Compound  System  Theory  Remark  Work function with the adsorbate [eV]
clean Ru(0001)  reacted SiMe3(OEt) (split into C4H11OSi (on Ru) and CH3 (on Ru)), adsorbed at an areal density of 0.99/nm²  r²SCAN on r²SCAN+rVV10 geometries  other products may be lower  4.22